First-principles data

SiCl adsorbed on Si-terminated tetragonal MoSi2(112) precovered with 7.3 Si per nm², 1.24 nm² cell by RPBE//rev-vdW-DF2 (remark: the same calculation in rev-vdW-DF2 missed its lab check on clean surfaces; the surface itself rearranges; the layer rearranges into a lower form than its reference; the search may have missed a lower arrangement of the layer) → formation energy (against SiH4(g), HCl(g) and H2(g)) -0.59 eV, change in adsorption energy from the clean surface (positive if weaker) 0.03 eV
gas-phase dissociative electron attachment e⁻ + RhCp(CO) → RhCp⁻ + CO by B2GP-PLYP-D3(BJ)//ωB97X-D3(BJ) (remark: not checked against measurements; a ground state's spin is unsure) → thermochemical threshold energy at 0 K 1.66 eV
amorphous In-Ga-Zn oxide (In:Ga:Zn = 2:1:2), In atom (neighbours O at 2.03, 2.13, 2.17 and 2.35 Å; nearest metal In at 3.00 Å; 2.27 Å from the defect) with the most spin in its sphere at an O vacancy (charge +1; the missing O was bonded to 2 In and 2 Zn; nearest metals In at 2.3 Å, In at 2.3 Å, Zn at 2.7 Å, Zn at 3.1 Å and In at 3.7 Å) by HSE06 on r2SCAN geometries (remark: not checked against measurements; a learned potential made the glass; it may ionize in a larger cell; this method's Ga and In couplings were 30 to 70% too small in two measured radicals; the isotropic part lacks core polarization; this form is never the stable one in HSE06) → isotropic ¹¹⁵In hyperfine coupling 4301 MHz, principal ¹¹⁵In hyperfine value (smallest in size) 4232 MHz, principal ¹¹⁵In hyperfine value (middle in size) 4236 MHz, principal ¹¹⁵In hyperfine value (largest in size) 4435 MHz
γ-InSe (space group R3m, #160), Cl_i defect by DFT-HSE06 (remark: a lower state may be missing; a charge may not be stable; this method missed its lab check) → transition level above valence band (+1/-1) 1.09 eV, transition level below conduction band (+1/-1) 0.07 eV
surface of dried amorphous SiO2, with exposed Si atoms under strain and 1.4 free OH per square nanometre, C atom (in C2H6Ga; bonded to 3 H and Ga; one of 2 alike) of reacted GaMe3 (split into C2H6Ga (on O) and CH3 (on Si)), coverage 0.69 per nm² by r2SCAN ΔSCF on r2SCAN+rVV10 geometries (remark: not checked against measurements; one small patch, and a learned potential made the glass; the surface is metastable, as it has a lower form; other products may be lower) → core-level C 1s binding-energy shift (relative to C bonded to 3 H and Ga in gaseous GaMe3) 0.17 eV, initial-state part of the C 1s shift (relative to C bonded to 3 H and Ga in gaseous GaMe3) 0.96 eV, final-state (screening) part of the C 1s shift (relative to C bonded to 3 H and Ga in gaseous GaMe3) -0.79 eV
gaseous Ni(OAc)2⁺, doublet, cation of: bis(acetato)nickel by ωB97X-D3(BJ) → zero-point energy 2.838 eV
gas-phase ligand-exchange reaction MoF5 + AlCl3 → MoClF4 + AlCl2F by ωB97M-V//ωB97X-D3(BJ) (remark: not checked against measurements) → reaction enthalpy at 298 K -23.9 kJ/mol, Gibbs energy of reaction at 100 °C and 1 bar -25.0 kJ/mol, Gibbs energy of reaction at 200 °C and 1 bar -25.6 kJ/mol, Gibbs energy of reaction at 300 °C and 1 bar -26.3 kJ/mol, Gibbs energy of reaction at 400 °C and 1 bar -27.1 kJ/mol
Y-doped wurtzite Al0.67Sc0.33N with Y on 8.33% of cation sites, (0001) film at +1% biaxial strain, one quasi-random Al28Sc16Y4N48 cell, uniform polarization reversal through the layered hexagonal structure by DFT-r2SCAN (remark: the same calculation in r2SCAN+rVV10 missed its lab check; real films switch at far lower fields) → intrinsic coercive field from the path's steepest slope (forward) 18.3 MV/cm, intrinsic coercive field from the path's steepest slope (backward) 18.5 MV/cm
Mo3Si (space group Pm-3n, #223), randomly distributed Mo vacancies, 6.2 per 100 lattice sites, or 8% of the Mo sites by DFT-PBEsol → root-mean-square displacement of the atoms from their lattice sites 0.08 Å, largest principal strain against the perfect crystal at equal volume (in any cell, uncertain by up to 2 points) 0.8 %
gaseous BiHCl2 by PBE0-D3(BJ) → dipole moment 3.74 D, HOMO energy -8.14 eV, calculated HOMO-LUMO gap 5.96 eV, zero-point energy 22.2 kJ/mol, standard entropy at 298 K 323 J/(mol K), harmonic wavenumber of the strongest infrared band 1810 cm-1
pristine free-standing h-BN monolayer with one Ar atom on its surface by r2SCAN+rVV10 (remark: r2SCAN+rVV10 missed its lab check on the few such cases measured; bonds of the sheet break open) → energy relative to the free gas (at the transition state for passing through) 13.51 eV, barrier to pass through the sheet from its physisorption well 13.61 eV
monoclinic ZrO2, space group P21/c, with Ge substituted on 3.12% of the cation sublattice, stress-free, one quasi-random Zr31GeO64 cell by DFT-PBEsol → mean static permittivity (at fixed strain) 20.6, lowest principal static permittivity (at fixed strain) 17.1, middle principal static permittivity (at fixed strain) 21.2, highest principal static permittivity (at fixed strain) 23.4